Calculated properties

[HSE06 hybrid DFT] monoclinic HfO2, complex formed by hafnium-site lanthanum and hafnium-site calcium (LaHf–CaHf) (remark: the host may rearrange around Ca_Hf–La_Hf(0); the host may rearrange around Ca_Hf(0); the host may rearrange around La_Hf(+2)): association energy (Fermi level at the host's own trapped hole's level, positive = bound) = 0.54 eV
[HSE06 hybrid DFT] 3C-SiC [F-43m], B on Si's site next to B on Si's site: association energy (E_F at the VBM, positive = bound) = 0.90 eV, association energy (E_F at midgap, positive = bound) = -0.46 eV, association energy (E_F at the CBM, positive = bound) = -0.54 eV, association energy (neutral pair from neutral constituents, positive = bound) = 0.90 eV
[HSE06 hybrid DFT] α-quartz SiO2, complex formed by oxygen-site nitrogen and silicon-site magnesium (NO–MgSi) (remark: Mg_Si–N_O can rearrange into a lower defect; the host may rearrange around Mg_Si(0)): association energy (neutral pair from neutral constituents, positive = bound) = 2.82 eV
[HSE06 hybrid DFT] monoclinic ordered Hf0.5Zr0.5O2 [Pc, No. 7], complex formed by hafnium-site scandium and hafnium-site magnesium (ScHf–MgHf), an ordered alloy (remark: the host may rearrange around Mg_Hf–Sc_Hf(+2); the host may rearrange around Mg_Hf(+1); a lower state of Mg_Hf(+1) may be missing; the host may rearrange around Sc_Hf(+1)): association energy (Mg_Hf^+ + Sc_Hf^+ → (Mg_Hf–Sc_Hf)^2+, positive = bound) = 1.15 eV
[HSE06 hybrid DFT] monoclinic ZrO2 [P21/c], Mg on Zr's site next to interstitial H (remark: the host may rearrange around Mg_Zr–H_i(+1)): association energy (Mg_Zr^0 + H_i^+ → (Mg_Zr–H_i)^+, positive = bound) = 0.43 eV
[HSE06 hybrid DFT] alpha-Al2O3, complex formed by aluminum-site magnesium and oxygen-site fluorine (MgAl–FO): association energy (E_F at the VBM, positive = bound) = 0.10 eV, association energy (E_F at midgap, positive = bound) = 0.78 eV, association energy (E_F at the CBM, positive = bound) = -0.12 eV, association energy (neutral pair from neutral constituents, positive = bound) = 8.14 eV